First-principles data

When AgPtTeO6 (space group C2/c) is calculated with a search for hops corrected in HSE06 (with a learned potential, which alone relaxed some or all structures) (remark: here with no correction for the supercell's size), the O vacancy migration barrier along the lowest-energy path (HSE06) is 1.79 eV.

When K₂TeO₄ (space group I4/mmm) (ion: O, by: vacancy, directions: 1) is calculated with a search for hops corrected in HSE06 (with a learned potential, which alone relaxed some or all structures) (remark: here with no correction for the supercell's size), the O vacancy migration barrier along the lowest-energy path (HSE06) is 0.15 eV.

We ran a search for hops corrected in HSE06 (with a learned potential, which alone relaxed some or all structures) on the calcium bismuth chromium oxide Ca₂BiCrO₆ (space group Cmc2₁) (ion: O, by: vacancy, directions: 1) (remark: here with no correction for the supercell's size) and found that its O vacancy migration barrier along the lowest-energy path (HSE06) is 0.55 eV.

When TiMnO₃-II (ion: O, by: vacancy, directions: 1) is calculated with a search for hops corrected in HSE06 (with a learned potential, which alone relaxed some or all structures), the O vacancy migration barrier along the lowest-energy path (HSE06) is 0.65 eV.

When Aurivillius-phase Ta₂Bi₂CaO₉ (space group Cmc2₁) is calculated with HSE06 (on a learned potential's structures, which DFT didn't relax again where its forces were small, with any size correction from that potential's own relaxations, and in HSE06's lattice) (remark: here with no correction for the supercell's size), the O vacancy migration barrier along the lowest-energy path (HSE06) is 0.47 eV.

We ran a search for hops corrected in HSE06 (with a learned potential, which alone relaxed some or all structures) on the strontium gadolinium oxide SrGd₂O₄ (space group Pnma) (remark: here with no correction for the supercell's size) and found that its O vacancy migration barrier along the lowest-energy path (HSE06) is 0.57 eV.

We ran a search for hops corrected in HSE06 (with a learned potential, which alone relaxed some or all structures) on RuMgLaBaO₆ (space group I4̄) (remark: here with no correction for the supercell's size) and found that its O vacancy migration barrier along the lowest-energy path (HSE06) is 0.90 eV.

We ran HSE06 (on a learned potential's structures, which DFT didn't relax again where its forces were small, with any size correction from that potential's own relaxations, and in HSE06's lattice) on the manganese tantalum niobium oxide MnTaNbO₆ (space group P2₁2₁2) (remark: here with no correction for the supercell's size) and found that its O vacancy migration barrier along the lowest-energy path (HSE06) is 1.19 eV.